DFT results

At the r²SCAN level, Ni3Sc4C5 (#12) shows an interband part of Im ε(ω) at a photon energy of 3 eV of 10 and an interband part of Im ε(ω) at a photon energy of 5 eV of 7.0. According to r²SCAN, InAu6Sr12 (#204) (remark: metallic, and in good metals electrons carry most of the heat) has a K/μ of 2.74, a longitudinal sound velocity vL of 2.38 km s⁻¹, a S-wave velocity VS of 1.18 km s⁻¹, an average speed of sound of 1.32 km s⁻¹, a ΘD of 119 K and a minimum lattice thermal conductivity κ_min of 0.24 W/m-K.